First-principles data

Within r2SCAN+rVV10, Sn3In3AuPt2 in P3m1, No. 156 is found to have a bulk modulus of 98 GPa.